We ran LDA on a substitutional nickel impurity at the copper site in BaCu2As2 [I4/mmm] (substituted fraction x = 1/10) and found that its electronic DOS in a window of about ±0.4 eV centered on the Fermi energy is 0.444 states/eV per atom. When a substitutional palladium impurity at the copper site (next to 4 Cu and 8 Ni) in Ni4MnCu3 [I4/mmm] (16.7% Pd-doped) is calculated with PW91 (remark: doubtful), the electronic DOS in a window of about ±0.4 eV centered on the Fermi energy is 0.932 states/eV per atom and the degree of spin polarisation around EF is -25.22 %. When a substitutional molybdenum impurity at the niobium site in NbRh [P4/mmm] (substituted fraction x = 1/16) is calculated with SCAN, the electronic DOS in a window of about ±0.4 eV centered on the Fermi energy is 0.762 states/eV per atom. We ran WC on a neutral missing tantalum atom in TaNb3C4 [Pm-3m] (32-atom supercell) and found that its electronic DOS in a window of about ±0.4 eV centered on the Fermi energy is 0.338 states/eV per atom. We ran PBEsol on Co substituting for Fe in marcasite FeTe2 [Pnnm] (25% Co) and found that its electronic DOS in a window of about ±0.4 eV centered on the Fermi energy is 0.530 states/eV per atom. We ran PW91 on Cr3P [I-4] (remark: doubtful) and found that its electronic DOS in a window of about ±0.4 eV centered on the Fermi energy is 1.025 states/eV per atom. When Al4Hf2C5 [C2/m] is calculated with r2SCAN, the electronic DOS in a window of about ±0.4 eV centered on the Fermi energy is 0.131 states/eV per atom. We ran r2SCAN on a substitutional sulfur impurity at the tellurium site in NiAs-type ScTe (5.56% S doping, +1% biaxial strain in the (0001) plane) and found that its electronic DOS in a window of about ±0.4 eV centered on the Fermi energy is 0.712 states/eV per atom. When a neutral missing niobium atom in TaNbAsP [Imm2] (36-atom supercell) is calculated with PBEsol, the electronic DOS in a window of about ±0.4 eV centered on the Fermi energy is 0.394 states/eV per atom. When a neutral missing niobium atom in TiNbC2 [P4/mmm] (32-atom supercell) is calculated with PBEsol, the electronic DOS in a window of about ±0.4 eV centered on the Fermi energy is 0.301 states/eV per atom. We ran r2SCAN on a neutral missing indium atom (site 2 of 3) in In3Al3N4P2 [P3m1] (36-atom supercell) and found that its electronic DOS in a window of about ±0.4 eV centered on the Fermi energy is 0.108 states/eV per atom. When a neutral missing chromium atom in daubréelite (FeCr2S4) (28-atom supercell) is calculated with r2SCAN, the electronic DOS in a window of about ±0.4 eV centered on the Fermi energy is 0.259 states/eV per atom, the degree of spin polarisation around EF is 89.29 %, the net magnetic moment of the simulation cell (spin only) is 2 Bohr magnetons and the maximum atom-resolved spin moment is 3.468 Bohr magnetons.